DFT results

compound; case; functional; remark; harmonic wavenumber [cm-1]; harmonic wavenumber with D in place of H [cm-1]
α-cristobalite SiO2(101) with 4.9 single silanols per nm²; band of the symmetric Ru-C stretch of CH bonded to two C and Ru (one mode per cell) at the reacting site before the step O-Ru(C5H5)* + HCOOH → O-Ru(O2CH)* + CpH (earlier: RuCp2 binds at O-H and loses Cp as CpH), 1.6 nm² cell; r2SCAN+rVV10; "such values missed their lab check in r2SCAN+rVV10; less sure, as it couples to atoms that were held"; 432; 408